Simulation summary

CsTaS₃ (P6₃mc, #186) was studied in r²SCAN, where its total magnetic moment per atom equals 0.00 μB per atom.
Within r²SCAN, GdIrP (I41md) is found to have a total magnetic moment per atom of 2.37 μB per atom.